Simulation summary

Task: estimate the HSE06 result for the (110) F$_6$Fr$_2$RhTl surface [Fm$\bar{3}$m] (13.1 Å slab).
Answer: ionization potential 6.05 eV

Task: estimate the HSE06+D3(BJ) result for a sheet of CaThBr6 [Pmma] (2 layers) (remark: doubtful: the cell may not be fully relaxed).
Answer: ionization potential 7.23 eV

Q: What does LDA give for the (100) face of F6K2NaSc [#87] (11.9 Å film)?
A: The ionization potential is 7.01 eV.

Q: What does PBEsol give for the (100) BrHSTl$_2$ surface [P2$_1$/m] (12.0 Å slab)?
A: The ionization potential is 4.88 eV.

Q: What does PBEsol give for the (100) Ag$_3$PSe$_4$ surface [Pmn2$_1$] (15.7 Å slab)?
A: The ionization potential is 5.23 eV.

Task: estimate the mTASK result for the (010) AgGaTe$_3$Zn surface [Cm] (10.8 Å slab).
Answer: ionization potential 5.21 eV

Q: What does PBEsol give for the (001) Cs$_2$H$_2$Pd surface [Pnnm] (16.3 Å slab)?
A: The ionization potential is 3.04 eV.

Q: What does r2SCAN+D3(BJ)-ATM give for the (100) CuOSeY surface [P4/nmm] (7.7 Å slab)?
A: The ionization potential is 3.66 eV.

Task: estimate the HSE06 result for the (11$\bar{2}$0) CdSe$_3$TeZn$_3$ surface [P3m1] (6.2 Å slab).
Answer: ionization potential 6.14 eV

Q: What does r2SCAN give for an ultrathin sheet of ReS6TaW [#8] (1 layer)?
A: The ionization potential is 5.87 eV.

Task: estimate the r2SCAN+SOC result for the (100) BaS$_3$ surface [Aea2] (3.4 Å slab).
Answer: ionization potential 4.28 eV

Q: What does r2SCAN give for the (100) surface of Li4OBr2 [I4/mmm] (3.9 Å film)?
A: The ionization potential is 5.92 eV.

Task: estimate the r2SCAN result for the (11$\bar{2}$0) LiSe$_2$V surface [R3m] (10.1 Å slab).
Answer: ionization potential 4.89 eV

Task: estimate the HSE06 result for the (100) tetragonal double perovskite O$_6$Sr$_2$WZn surface (8.3 Å slab).
Answer: ionization potential 6.44 eV

Task: estimate the MS-B86bl result for the (11$\bar{2}$0) GaO$_3$Si surface [P$\bar{3}$1m] (9.4 Å slab).
Answer: ionization potential 7.30 eV

Q: What does HLE16 give for the (10$\bar{1}$0) I$_2$RbTl surface [R$\bar{3}$m] (8.7 Å slab)?
A: The ionization potential is 6.21 eV.

Q: What does PBEsol give for the (11$\bar{2}$0) Ag$_2$NaSe$_2$Tl surface [P$\bar{3}$m1] (4.5 Å slab)?
A: The ionization potential is 4.30 eV.

Task: estimate the LDA result for the (001) orthorhombic perovskite O$_3$ScY surface (5.4 Å slab).
Answer: ionization potential 6.14 eV

Q: What does PBEsol give for an isolated sheet of ScSe$_2$?
A: The ionization potential is 6.00 eV.

Q: What does SOGGA give for the (001) Ba$_2$F$_6$Pb surface [Immm] (6.4 Å slab)?
A: The ionization potential is 5.10 eV.

Q: What does r2SCAN give for the (101) surface of scheelite SrWO4 [I41/a] (9.8 Å film)?
A: The ionization potential is 6.06 eV.

Task: estimate the r2SCAN+SOC result for the (100) surface of PbCdZn2Se4 [I-4] (15.3 Å film).
Answer: ionization potential 5.41 eV

Q: What does LDA give for the (110) As$_2$CaSrZn surface [Cmc2$_1$] (8.2 Å slab)?
A: The ionization potential is 3.51 eV.

Task: estimate the PBEsol result for an isolated sheet of BiBr$_6$Rh.
Answer: ionization potential 6.25 eV

Q: What does r2SCAN give for the (11$\bar{2}$0) CuH$_6$IrK$_2$ surface [P$\bar{3}$m1] (11.3 Å slab)?
A: The ionization potential is 3.36 eV.

Task: estimate the AM05 result for the (100) surface of Rb2PdH4 [I4/mmm] (15.0 Å film).
Answer: ionization potential 4.25 eV

Task: estimate the PBEsol+D3(BJ) result for the (010) Be$_2$MgS$_3$ surface [Cc] (16.4 Å slab).
Answer: ionization potential 6.08 eV

Q: What does HSE06 give for the (100) surface of GaO [Immm] (9.8 Å film)?
A: The ionization potential is 5.19 eV.

Task: estimate the HSE06 result for a chlorine-for-sulfur substitution (site 4 of 4) in a sheet of Hf$_3$S$_4$Se$_4$Ti (site fraction 1/12).
Answer: ionization potential 5.75 eV

Q: What does PBEsol give for the (110) O$_4$TaY surface [Pmn2$_1$] (9.7 Å slab) (remark: doubtful: the cells may differ in a second way, such as a distortion that only some of them made, so their differences needn't come from the stated change)?
A: The ionization potential is 5.80 eV.

Q: What does HISS give for the (100) surface of LiRaAgAs2 [I-4m2] (9.2 Å film)?
A: The ionization potential is 3.03 eV.

Task: estimate the r2SCAN result for the (100) CdO$_6$SnW surface [P4$_2$nm] (9.7 Å slab).
Answer: ionization potential 7.84 eV